First-principles data

We ran HSE06 on r²SCAN geometries on an O atom (bonded to 2 Ga and 1 Zn at 1.83 to 2.01 Å) in amorphous InGaZnO4 of low density (5.24 g/cm³) (defect-free, quenched sample 7) (remark: such values missed their lab check; a learned potential made the glass) and found that its C_Q (e²qQ/h) of ¹⁷O is 5.26 MHz.

We ran optB88-vdW//r²SCAN+rVV10 on the reaction O-H* + SiMe2(tBu)(NMe2) → O-SiMe2(tBu)* + HNMe2 (SiMe2(tBu)(NMe2) = (tert-butyl)(dimethylamino)dimethylsilane) on amorphous SiO2 with 4.1 OH per nm² (1.45 nm² cell) (remark: not checked against measurements; one patch of a glass that a learned potential made; the slab has a lower form) and found that its energy of the adsorbed products relative to the separated reactants is -1.71 eV, its reaction energy from the separated reactants to the separated products is -1.21 eV and its product desorption energy is 0.49 eV.